First-principles data

| crystal | symmetry | case | method | remark | result | measured |
|---|---|---|---|---|---|---|
| CuAl2-type Ta<sub>2</sub>Ni | I4/mcm | same cell size and shape as Ta<sub>2</sub>Si | PBEsol | - | density of states N(E) averaged over approximately E<sub>F</sub> ± 0.2 eV 1.104 states/eV per atom | - |
| SeF4 | P21 | at 0.5 GPa | HSE06+D3(BJ) | doubtful: it relaxed to a cell whose proportions differ from the given one's by over 8% | calculated lowest direct band-gap energy E<sub>dir</sub> 6.517 eV | - |
| SrMg2TeO6 | R-3 | at 7.5 GPa | LDA | - | cell volume per atom 12 A^3/atom | - |
| rock-salt cadmium sulfide | Fm-3m | ε<sub>biax</sub> = +0.5% in the (110) plane | r2SCAN | - | calculated lowest direct band-gap energy E<sub>dir</sub> 2.316 eV | unstrained CdS (P63mc): band gap 2.4 eV (295 K) |
| TiNb<sub>2</sub>Mo | Fm-3m | - | LDA | - | density of states N(E) averaged over approximately E<sub>F</sub> ± 0.2 eV 1.403 states/eV per atom; average electron speed at the Fermi level 4.693 10⁵ m/s; Hill shear modulus 37.49 GPa; VRH-averaged elastic modulus E 105.7 GPa; elastic stiffness constant C<sub>11</sub> 286.9 GPa; elastic stiffness constant C<sub>12</sub> 148.7 GPa | - |
| TaWSi<sub>2</sub>C<sub>4</sub> | P3m1 | - | PET-OMAD-S (machine-learned potential) | - | B<sub>0</sub> 220 GPa | - |
| NaLi<sub>2</sub>Zr<sub>3</sub>Rh<sub>3</sub>Sn<sub>3</sub> | Imm2 | - | HSE06 | - | calculated E<sub>g</sub> 1.7 eV | - |
| Re<sub>2</sub>NiSn<sub>3</sub> | Cmmm | - | HSE06 | - | calculated E<sub>g</sub> 0.0 eV | - |
| scheelite-type rubidium pertechnetate | I4<sub>1</sub>/a | - | PET-OMAD-S (machine-learned potential) | - | elastic stiffness constant C<sub>44</sub> 9.38 GPa; Poisson's ratio (Hill) 0.312; longitudinal sound velocity v<sub>l</sub> (polycrystalline) 2.884 km s⁻¹; transverse wave speed c<sub>T</sub> in a polycrystalline solid 1.506 km s⁻¹; Debye temperature derived from elastic moduli 189.4 K | - |
| Pt<sub>3</sub>Pd<sub>2</sub>Cu | P-3m1 | - | EAM (force field) | - | cell volume per atom 14 A^3/atom | - |
| Pb<sub>3</sub>CdSe<sub>4</sub> | C2/m | (010) biaxial strain, ε<sub>∥</sub> = -2.25%, ε<sub>⊥</sub> = 0 | PBEsol | - | frequency of the lowest Γ-point optical mode (negative values denote imaginary frequencies) 50.58 cm⁻¹ | - |
| NiGaP | F-43m | - | AM05 | - | E<sub>form</sub> -0.4 eV atom⁻¹ | - |